Calculated properties

When Nb$_{4}$LiAlC$_{2}$ (P$\bar{6}$m2) (with the lattice vectors of Nb$_{4}$ZnAlC$_{2}$) is calculated with DFT-PBEsol, the computed band gap E$_{g}$ is 0.0 eV.
We ran DFT-HSE06 on Ca$_{2}$SiSe$_{4}$ (P2$_{1}$/m) (with the lattice vectors of Ca$_{2}$SiS$_{4}$) and found that its computed band gap E$_{g}$ is 2.3 eV.
We ran evGW0@r²SCAN on ordered Ga$_{0.2}$Al$_{0.8}$N (I$\bar{4}$) (+3% [110] uniaxial strain) and found that its computed band gap E$_{g}$ is 4.6 eV.
When Cs2KYBr6 (Fm-3m) (+3.6% biaxial strain in the (001) plane) is calculated with evGW0@PBEsol, the computed band gap E$_{g}$ is 6.7 eV.
We ran DFT (LDA) on alpha-TiAu (+2% (001) biaxial strain, out-of-plane dimension fixed) and found that its computed band gap E$_{g}$ is 0.0 eV.
We ran DFT-HSE06 on Ca$_{2}$ZnSO$_{6}$ (R$\bar{3}$) and found that its computed band gap E$_{g}$ is 4.0 eV.
When Ti$_{5}$WRe$_{4}$ (P4/mmm) (at 4 gigapascals) is calculated with DFT-HSE06, the computed band gap E$_{g}$ is 0.0 eV.
We ran DFT-r2SCAN on TaMo6 (I4/mmm) and found that its computed band gap E$_{g}$ is 0.0 eV.
When W18O49 (P2/m) (+1.5% biaxial strain in the (001) plane, other dimensions held) is calculated with MS-PBEl, the computed band gap E$_{g}$ is 0.0 eV.
We ran DFT-HSE06 on VMoB3 (C2/m) and found that its computed band gap E$_{g}$ is 0.0 eV.
When MgPbSSe (R3m) (+2.4% strain along [0001], no Poisson relaxation) is calculated with HSE06@PBE, the computed band gap E$_{g}$ is 1.2 eV.
When Fr$_{3}$HBr$_{2}$ (P$\bar{3}$m1) (with the lattice vectors of Fr$_{3}$HCl$_{2}$) is calculated with DFT-HSE06, the computed band gap E$_{g}$ is 3.7 eV.
When SrNiCuZn (R3m) is calculated with PBEsol+SOC, the computed band gap E$_{g}$ is 0.0 eV.
We ran rev-vdW-DF2 on Se (C2/c) (at 4 gigapascals) and found that its computed band gap E$_{g}$ is 0.3 eV. Measurements on Se (grey (trigonal), P3121) at ambient pressure find a band gap of 1.8 eV.
We ran MS1 on Mn$_{3}$AlB$_{4}$ (Pmmm) and found that its computed band gap E$_{g}$ is 0.0 eV.
We ran HISS on Ti$_{2}$NiZn$_{5}$ (I4/mmm) and found that its computed band gap E$_{g}$ is 0.0 eV.